First-principles data

1. trigonal Sr3ZnRu2O9 (space group P-3m1, trigonal): DFT-HSE06 calculated band gap Eg 2.6 eV
2. monoclinic TlLaP2S6 (space group P21/c, monoclinic): DFT-HSE06 calculated band gap Eg 3.5 eV